Simulation summary

| Formula | Symmetry | System | Functional | Work function [eV] |
|---|---|---|---|---|
| La5AgIn4 | P4/mmm, #123 | (110) surface, 10.4 Å film | HSE12 | 2.87 |
| Mg3Pd2Ag3 | P-62m, #189 | (10-10) surface, 18.8 Å film | PBEsol | 4.09 |